DFT results

When Ba2ZnSn3 (Pmm2) is calculated with r2SCAN, the number of 5p electrons per tin atom in filled states is 3.5 and the centroid of the occupied Sn 5p PDOS (E_F = 0) is -2.49 eV.
We ran r2SCAN on Ta6IrSn (Pm-3) and found that its imaginary part of the interband dielectric function at 3 eV is 19 and its imaginary part of the interband dielectric function at 5 eV is 12.
When TiRh (Cmmm) is calculated with r2SCAN, the ⟨ε_2^inter⟩ (800–2500 nm) is 36.
When Y3Ga4Al7 (C2/m) is calculated with r2SCAN, the number of 3p electrons per aluminum atom in filled states is 2.0 and the centroid of the occupied Al 3p PDOS (E_F = 0) is -4.20 eV.